According to PBEsol, tetragonal Ga₂S₂Te [I4₁md] ((001) plane strained biaxially by -1.2%) has a unit cell dimension a of 6.993 angstrom, a lattice parameter c of 10.22 angstrom, a density of 4.400 g/cm^3, an average nearest-neighbor distance of 2.358 angstrom, a shortest bond length from Ga to its first coordination sphere of 2.309 angstrom and a longest Ga–neighbour distance in the first coordination sphere of 2.555 angstrom.